Computed values

We ran r2SCAN+rVV10 on HgAu$_{2}$Cl$_{8}$ in C2/c, no. 15 and found that its nearest neighbours (Au–Cl) is 2.28 Å and its nearest neighbours (Hg–Cl) is 2.67 Å.
When Sr$_{2}$Cu$_{2}$GaAlO$_{7}$ in Ima2, no. 46 is calculated with r2SCAN+U, the nearest neighbours (Al–O) is 1.82 Å, the nearest neighbours (Ga–O) is 1.84 Å, the nearest neighbours (Cu–O) is 1.95 Å and the nearest neighbours (Sr–O) is 2.45 Å.
When K$_{4}$Si$_{23}$ clathrate is calculated with r²SCAN, the nearest neighbours (Si–Si) is 2.32 Å and the nearest neighbours (K–Si) is 3.30 Å.
When C13H17ClN4O in P-1 is calculated with r2SCAN+rVV10, the nearest neighbours (H–N) is 1.02 Å, the nearest neighbours (C–H) is 1.08 Å, the nearest neighbours (C–O) is 1.23 Å, the nearest neighbours (C–N) is 1.34 Å, the nearest neighbours (N–N) is 1.34 Å and the nearest neighbours (C–C) is 1.37 Å.
We ran r²SCAN on Ce$_{2}$ZrSe$_{5}$ in Pnma, no. 62 and found that its nearest neighbours (Zr–Se) is 2.68 Å and its nearest neighbours (Ce–Se) is 3.04 Å.
When Ba$_{3}$GaAlGe$_{2}$ in Imm2, no. 44 is calculated with r²SCAN, the nearest neighbours (Ga–Al) is 2.51 Å, the nearest neighbours (Al–Ge) is 2.58 Å, the nearest neighbours (Ga–Ge) is 2.60 Å, the nearest neighbours (Ba–Ga) is 3.49 Å and the nearest neighbours (Ba–Ge) is 3.49 Å.
When Mo$_{4}$GaAlC$_{2}$ in P$\bar{6}$m2, no. 187 is calculated with r²SCAN, the nearest neighbours (Mo–C) is 2.11 Å, the nearest neighbours (Mo–Ga) is 2.75 Å and the nearest neighbours (Mo–Al) is 2.78 Å.
When PdPt$_{3}$Se$_{8}$ in R$\bar{3}$m, no. 166 is calculated with r2SCAN+rVV10, the nearest neighbours (Pd–Se) is 2.51 Å and the nearest neighbours (Pt–Se) is 2.51 Å.